[PBEsol+D3(BJ)] LiCa2NSe (P4/mmm), carbon atom occupying a nitrogen lattice site (C_N), on 1 of 8 sublattice sites: calculated width of the largest electronic gap close to E_F = 0.335 eV, calculated electronic gap between occupied and empty levels = 0.000 eV